gaseous Zr(NHtBu)(OMe)3⁻, doublet, anion of: (tert-butylamido)trimethoxozirconium / ωB97X-D3(BJ) (remark: the ion is at best metastable) / Zr-N distance: 2.107 Å / shortest Zr-O distance (center to ligand): 1.993 Å / longest Zr-O distance (center to ligand): 2.017 Å / smallest N-Zr-O angle: 90 degrees / largest N-Zr-O angle: 125 degrees / smallest O-Zr-O angle: 95 degrees